DFT results

Compound, Space group, System, Theory, Remark, Result
Hf2NiRh, P4/mmm, -, PET-OMat-S (machine-learned potential), -, elastic constant C44 48.16 GPa; ν (Hill average) 0.437
CdGaPTe, R3m, -, PET-OMAD-S (machine-learned potential), -, "elastic constant C44 20.12 GPa; ν (Hill average) 0.314; speed of sound (longitudinal, polycrystalline) 3.957 km s⁻¹; isotropic aggregate V_S 2.061 km s⁻¹; θ_D from the mean sound velocity 231.0 K"
Ca4ZnS5, R-3m, -, PET-MAD-S 1.6 (machine-learned potential), -, "elastic constant C44 32.45 GPa; ν (Hill average) 0.350; speed of sound (longitudinal, polycrystalline) 5.659 km s⁻¹; isotropic aggregate V_S 2.718 km s⁻¹; θ_D from the mean sound velocity 326.2 K"
Sr4Hf3O10, I4/mmm, -, MACE-MPA-0 (machine-learned potential), -, "elastic constant C44 70.32 GPa; ν (Hill average) 0.255; speed of sound (longitudinal, polycrystalline) 6.073 km s⁻¹; isotropic aggregate V_S 3.482 km s⁻¹; θ_D from the mean sound velocity 469.6 K"
Y2CuO4, I4/mmm, -, MACE-MPA-0 (machine-learned potential), -, "elastic constant C44 25.73 GPa; ν (Hill average) 0.333; speed of sound (longitudinal, polycrystalline) 6.299 km s⁻¹; isotropic aggregate V_S 3.154 km s⁻¹; θ_D from the mean sound velocity 451.0 K"
trichloroborane (BCl3), P63/m, at p = 8 GPa, PET-OMat-S+D3(BJ) (machine-learned potential), -, elastic constant C44 11.16 GPa; ν (Hill average) 0.309
Co4Al3, I4/mmm, -, PET-OMat-S (machine-learned potential), -, elastic constant C44 133.2 GPa; ν (Hill average) 0.283
V5CoGe2, P-4m2, -, MACE-MPA-0 (machine-learned potential), -, "elastic constant C44 77.53 GPa; ν (Hill average) 0.303; speed of sound (longitudinal, polycrystalline) 6.197 km s⁻¹; isotropic aggregate V_S 3.294 km s⁻¹; θ_D from the mean sound velocity 468.1 K"
Ti5Rh3, P4/mmm, -, MACE-MPA-0 (machine-learned potential), -, "elastic constant C44 72.83 GPa; ν (Hill average) 0.350; speed of sound (longitudinal, polycrystalline) 6.073 km s⁻¹; isotropic aggregate V_S 2.918 km s⁻¹; θ_D from the mean sound velocity 394.1 K"
In4Al3As4Sb3, R3m, -, PET-OMAD-S (machine-learned potential), -, "elastic constant C44 20.44 GPa; ν (Hill average) 0.303; empirically estimated Vickers hardness 3.512 GPa; speed of sound (longitudinal, polycrystalline) 4.046 km s⁻¹; isotropic aggregate V_S 2.152 km s⁻¹; θ_D from the mean sound velocity 234.5 K"
Ga5Al2As4Sb3, R3m, -, PET-OMAD-S (machine-learned potential), -, "elastic constant C44 29.52 GPa; ν (Hill average) 0.261; empirically estimated Vickers hardness 4.838 GPa; speed of sound (longitudinal, polycrystalline) 4.443 km s⁻¹; isotropic aggregate V_S 2.528 km s⁻¹; θ_D from the mean sound velocity 285.1 K"
RbCrS2O8, P-3, -, PBEsol, -, "elastic constant C44 22.65 GPa; largest on-site spin moment 2.766 Bohr magnetons; E_MCA (positive: easy axis, negative: easy plane) 0.002 meV per atom; magnetocrystalline anisotropy energy density (positive for an easy axis) 0.022 MJ/m³; orbital magnetic moment μ_L of the most magnetic species -0.039 Bohr magnetons; ν (Hill average) 0.165"
Pb7S3SeTe3, R3m, -, SevenNet-0 (machine-learned potential), -, "elastic constant C44 32.49 GPa; ν (Hill average) 0.299; speed of sound (longitudinal, polycrystalline) 2.956 km s⁻¹; isotropic aggregate V_S 1.582 km s⁻¹; θ_D from the mean sound velocity 167.6 K"
SrMn2Al9, P6/mmm, -, PET-OMat-S (machine-learned potential), doubtful: it relaxed to a cell whose proportions differ from the given one's by over 8%, "elastic constant C44 60.15 GPa; ν (Hill average) 0.237; speed of sound (longitudinal, polycrystalline) 5.966 km s⁻¹; isotropic aggregate V_S 3.504 km s⁻¹; θ_D from the mean sound velocity 441.0 K"
Sc4C2SbAs, P-6m2, -, PET-MAD-S 1.6 (machine-learned potential), -, "elastic constant C44 72.17 GPa; ν (Hill average) 0.254; speed of sound (longitudinal, polycrystalline) 5.898 km s⁻¹; isotropic aggregate V_S 3.389 km s⁻¹; θ_D from the mean sound velocity 434.4 K"
Ba2SnBi5, I4mm, cell parameters taken from Ba2AlBi5, PET-OMat-S (machine-learned potential), -, "elastic constant C44 12.34 GPa; ν (Hill average) 0.346; speed of sound (longitudinal, polycrystalline) 2.315 km s⁻¹; isotropic aggregate V_S 1.125 km s⁻¹; θ_D from the mean sound velocity 115.3 K"
Cr3Co, Pm-3n, -, PBEsol, -, "elastic constant C44 109.0 GPa; largest on-site spin moment 0.709 Bohr magnetons; ν (Hill average) 0.293; speed of sound (longitudinal, polycrystalline) 7.428 km s⁻¹; isotropic aggregate V_S 4.022 km s⁻¹; θ_D from the mean sound velocity 602.4 K"
RbBrF2, R-3m, -, AM05, -, elastic constant C44 0.04 GPa
Hf2AuAl, I4/mmm, -, PET-MAD-S 1.6 (machine-learned potential), -, "elastic constant C44 84.37 GPa; ν (Hill average) 0.317; speed of sound (longitudinal, polycrystalline) 3.967 km s⁻¹; isotropic aggregate V_S 2.054 km s⁻¹; θ_D from the mean sound velocity 259.9 K"
Ca3MgC4N8, R-3m, -, PET-MAD-S 1.6 (machine-learned potential), -, elastic constant C44 13.66 GPa; ν (Hill average) 0.337
BaMgBiF, P4/nmm, -, PET-MAD-S 1.6 (machine-learned potential), -, "elastic constant C44 24.80 GPa; ν (Hill average) 0.256; speed of sound (longitudinal, polycrystalline) 3.322 km s⁻¹; isotropic aggregate V_S 1.904 km s⁻¹; θ_D from the mean sound velocity 210.0 K"
Au4AgCuAl2, R-3m, -, MACE-MPA-0 (machine-learned potential), -, "elastic constant C44 14.54 GPa; ν (Hill average) 0.450; speed of sound (longitudinal, polycrystalline) 3.264 km s⁻¹; isotropic aggregate V_S 0.987 km s⁻¹; θ_D from the mean sound velocity 131.8 K"
trirutile zinc tantalate, -, -, MACE-MPA-0 (machine-learned potential), -, "elastic constant C44 75.52 GPa; ν (Hill average) 0.301; speed of sound (longitudinal, polycrystalline) 6.005 km s⁻¹; isotropic aggregate V_S 3.206 km s⁻¹; θ_D from the mean sound velocity 467.1 K"
barium titanium sulfide (BaTiS3), P4mm, -, SOGGA, doubtful, "elastic constant C44 39.77 GPa; ν (Hill average) 0.280; speed of sound (longitudinal, polycrystalline) 5.653 km s⁻¹; isotropic aggregate V_S 3.127 km s⁻¹; θ_D from the mean sound velocity 374.5 K"